Simulation summary

Crystal  Case  Method  Remark  Initial-state O 1s binding-energy shift (relative to its element's mean in the defect-free film) [eV]  Initial-state O 1s binding-energy shift (relative to the same atom without the defect) [eV]
amorphous InGaZnO4 (a-InGaZnO4)  O atom (bonded to 2 In, 1 Ga and 1 Zn; 2.63 Å from the defect) at an O vacancy (charge 0; the missing O was bonded to 2 In and 2 Ga; nearest metals In at 1.6 Å, Ga at 2.0 Å, Ga at 2.4 Å, In at 2.6 Å and Zn at 2.9 Å)  r²SCAN  not checked against measurements; a learned potential made the glass; with the core hole its sign may differ  0.53  0.27